## silicon oxidation by aqueous H<sub>2</sub>O<sub>2</sub> in the cluster approximation (Si-Si bond of Si(OH)<sub>3</sub>-SiH<sub>2</sub>SiH<sub>3</sub>), 3 more waters included explicitly, 1 mol dm⁻³ etchant, oxidation proceeds stepwise
ωB97M-V/SMD//B3LYP-D4 results
remark: this method missed its lab check; the change with temperature is unreliable
ΔG‡ at 80 °C (maximum rise in G from the reactants or any prior minimum): 119.3 kJ mol⁻¹
log10 of the reaction rate per bond in 1/s from the Eyring equation at 80 °C with 1 M etchant: -4.8

## the aqueous oxidation of the Si-H bond of Si(SiH3)3-H (a cluster model of silicon) by HO2⁻, 6 further explicit waters, etchant at 1 mol/L, one-step oxidation
ωB97M-V/SMD//B3LYP-D4 results
remark: this method missed its lab check; the change with temperature is unreliable; probably too high, as this functional overestimates saddles with a long O-O bond
ΔG‡ at 80 °C (maximum rise in G from the reactants or any prior minimum): 111.4 kJ mol⁻¹
log10 of the reaction rate per bond in 1/s from the Eyring equation at 80 °C with 1 M etchant: -3.6

## the aqueous oxidation of the Ge-Ge bond of Ge(OH)3-GeH3 (a cluster model of germanium) by H2O2 with HF, 3 further explicit waters, etchant at 1 mol/L, its parts already together, multistep oxidation
ωB97M-V/SMD//B3LYP-D4 results
remark: this method missed its lab check; the change with temperature is unreliable; B3LYP-D4 and ωB97M-V disagree, so the saddle may be misplaced; ωB97M-V's barriers for Ge and SiGe are far above those from measured etch rates
ΔG‡ at 80 °C (maximum rise in G from the reactants or any prior minimum): 135.8 kJ mol⁻¹
base-10 logarithm of the per-bond Eyring rate in s⁻¹ at 80 °C and a pre-associated etchant concentration of 1 mol L⁻¹: -7.2

## the aqueous cleavage of the Si-H bond of SiF3-H by water (helped by NH3), 3 further explicit waters, etchant at 1 mol/L, associative path
ωB97M-V/SMD//B3LYP-D4 results
remark: this method missed its lab check; the change with temperature is unreliable
ΔG‡ at 80 °C (maximum rise in G from the reactants or any prior minimum): 94.0 kJ mol⁻¹
log10 of the reaction rate per bond in 1/s from the Eyring equation at 80 °C with 1 M etchant: -1.0

## the aqueous cleavage of the Ta-O bond of TaO(OH)2-OTaO(OH)2 (a cluster model of Ta2O5) by H3PO4, 2 further explicit waters, etchant at 1 mol/L, a path on which the metal first binds the new group
ωB97M-V/SMD//B3LYP-D4 results
remark: this method missed its lab check; the change with temperature is unreliable; a lower path may exist; the metal has fewer neighbors than in many solids, so may react far more easily than its film; the metal may hold too few waters; ωB97M-V's barriers on metals are below measured ones; forms with a further bridge, which can be much lower, were left out
ΔG‡ at 80 °C (maximum rise in G from the reactants or any prior minimum): 69.5 kJ mol⁻¹
log10 of the reaction rate per bond in 1/s from the Eyring equation at 80 °C with 1 M etchant: 2.6
ΔG‡ at 160 °C (maximum rise in G from the reactants or any prior minimum): 69.8 kJ mol⁻¹
log10 of the reaction rate per bond in 1/s from the Eyring equation at 160 °C with 1 M etchant: 4.5

## the aqueous cleavage of the Si-N bond of Si(NH2)3-N(SiH3)2 (a cluster model of silicon nitride) by water (helped by acetic acid), 3 further explicit waters, etchant at 1 mol/L, associative path
ωB97M-V/SMD//B3LYP-D4 results
remark: this method missed its lab check; the change with temperature is unreliable; probably overstates the barrier, as another protonated group would leave first; ωB97M-V's Si-N barriers are far below those from measured etch rates
Gibbs free energy barrier at 80 °C (largest rise from the reactants or any preceding minimum, including off-path minima): 60.9 kJ mol⁻¹
log10 of the reaction rate per bond in 1/s from the Eyring equation at 80 °C with 1 M etchant: 3.9

## Ge-Ge bond cleavage by F⁻ in the germanium cluster model Ge(GeH<sub>3</sub>)(OH)<sub>2</sub>-GeH<sub>3</sub> in water, 1 explicit waters beyond the reactants, c(etchant) = 1 mol/L, associative
ωB97M-V/SMD//B3LYP-D4 results
remark: this method missed its lab check; the change with temperature is unreliable; with so few waters the barrier may be far off; ωB97M-V's barriers for Ge and SiGe are far above those from measured etch rates
ΔG‡ at 80 °C (maximum rise in G from the reactants or any prior minimum): 86.8 kJ mol⁻¹
log10 of the reaction rate per bond in 1/s from the Eyring equation at 80 °C with 1 M etchant: 0.0

## the aqueous oxidation of the Ge-H bond of Ge(GeH3)3-H (a cluster model of germanium) by H2O2 with HF, 3 further explicit waters, etchant at 1 mol/L, its parts already together, one-step oxidation
ωB97M-V/SMD//B3LYP-D4 results
remark: this method missed its lab check; the change with temperature is unreliable; B3LYP-D4 and ωB97M-V disagree, so the saddle may be misplaced; probably too high, as this functional overestimates saddles with a long O-O bond; ωB97M-V's barriers for Ge and SiGe are far above those from measured etch rates
ΔG‡ at 80 °C (maximum rise in G from the reactants or any prior minimum): 149.4 kJ mol⁻¹
base-10 logarithm of the per-bond Eyring rate in s⁻¹ at 80 °C and a pre-associated etchant concentration of 1 mol L⁻¹: -9.2